DFT results

When Ga₃Y in Pm3̄m (-1% isotropic strain within the (001) plane) is calculated with r2SCAN meta-GGA (remark: without LO-TO splitting), the ω_max(Γ) is 218 cm-1.